We ran HSE06 hybrid DFT on an N atom (bonded to 1 H at 1.01 Å and 2 Si at 1.76 to 1.77 Å; 2.4 Å from the defect's centre; 1.2 Å into the amorphous Si3N4 from the interface) at an N vacancy (charge -1; 2.2 Å into the amorphous Si3N4 from the interface) in a stack of Si₃N₄ film on the Si(111) substrate (remark: one small model of the interface) and found that its IAO partial charge on N in the ground state is -0.99 e.
When an N atom (bonded to 3 Si at 1.72 to 1.79 Å; 3.2 Å from the defect's centre; 0.9 Å into the amorphous SiO2 from the interface) at an N vacancy with added Cl (charge +2; 1.9 Å into the amorphous SiO2 from the interface) in a stack of SiO₂ film on Si₃N₄ is calculated with HSE06 hybrid DFT (remark: one small model of the interface; atoms move off their sites), the IAO partial charge on N in the ground state is -1.11 e.